Simulation summary

[r2SCAN+rVV10] TiN(100) (Fm-3m) grown on ZrO2(110) (P21/c) (remark: this method failed a lab check: work of separation): ideal work of separation = 1.32 J/m2
[r2SCAN+rVV10 with HSE06 band edges] AgGaTe2(101) (I-42d)/CaSnF6(01-12) (R-3) heterojunction: valence band discontinuity ΔEv (positive if higher in the film) = 5.92 eV, conduction band discontinuity ΔEc (positive if higher in the film) = -0.996 eV
[r2SCAN with HSE06 band edges] Pt3Au gate on a-ZrO2 (remark: a learned potential made the glass; doubtful): φBp = 2.89 eV
[r2SCAN+rVV10] LaSb(100) (Fm-3m) grown on BPO4(100) (I-4) (remark: this method failed a lab check: work of separation): ideal work of separation = 0.255 J/m2